GGA-PBEsol predicts that YPd3Al2 in P6/mmm has a stiffness matrix element C33 of 259.0 GPa, a stiffness matrix element C44 of 61.91 GPa, a Drude plasma energy ħω_p averaged over directions of 5.482 eV, an ab-plane unscreened plasma frequency of 3.821 eV, a Drude plasma energy ħω_p along the c axis of 7.807 eV and an orientationally averaged ρλ figure of merit of 11.53 10⁻¹⁶ Ω m².